crystal & case & theory & remark & energy required for removal at the least strongly held site found, any ligands being taken from the surface [eV] \\
\hline
HF/SiO$_2$(0001) (α-quartz, 2.8 molecules nm⁻² adsorbed on the clean siloxane-bridged surface) & removal of one surface atom as H2O(g), 1.44 nm² cell & r²SCAN+rVV10 & not checked against measurements; a rebuilt layer, which a real surface needn't reach; an upper bound & 1.94 \\